Calculated properties

Compound	System	Functional	Remark	Average length of the bonds undergoing the stretching vibration [angstrom]
amorphous SiO2 surface with 4.1 OH groups per nm²	band of the Si-O stretch of OH bonded to Si (mixed with the motion of the slab's own bonds; the higher in wavenumber of 2 such; one mode per cell) at the reacting site before the step O-H* + Si(nPr)Cl3 → O-Si(nPr)Cl2* + HCl, 1.5 nm² surface cell	PBEsol	one small patch, and a learned potential made the glass	1.629
(001) face of silicon (2×1 structure, rest of the surface covered with H)	band of the antisymmetric N-H stretch of NH2 bonded to Ge (one mode per cell) at the reacting site after the step NH3(g) → NH2* + H* (at the two atoms of one dimer (bare Ge and bare Ge)), 2.4 nm² surface cell	rev-vdW-DF2	the product may have lower forms	1.024